DFT results

Ag2CdSiTe3S (Cm) was studied in G0W0 from r2SCAN (with r2SCAN's spin-orbit coupling added), where its theoretical least direct gap by G0W0 with spin-orbit coupling equals 1.32 eV and its theoretical excess of the least direct gap over the band gap by G0W0 with spin-orbit coupling equals 0.03 eV.

Mg2NbN3 (C2/c) was studied in G0W0 from r2SCAN (with r2SCAN's spin-orbit coupling added), where its theoretical least direct gap by G0W0 with spin-orbit coupling equals 3.24 eV and its theoretical excess of the least direct gap over the band gap by G0W0 with spin-orbit coupling equals 0.66 eV.

Within G0W0 from r2SCAN (with r2SCAN's spin-orbit coupling added), Cd2ZnTe3 (Cc) is found to have a theoretical least direct gap by G0W0 with spin-orbit coupling of 1.72 eV and a theoretical excess of the least direct gap over the band gap by G0W0 with spin-orbit coupling of 0.00 eV.

Within G0W0 from r2SCAN (with r2SCAN's spin-orbit coupling added), MgHg2Cd2Se5 (I-4m2) is found to have a theoretical least direct gap by G0W0 with spin-orbit coupling of 0.98 eV and a theoretical excess of the least direct gap over the band gap by G0W0 with spin-orbit coupling of 0.00 eV.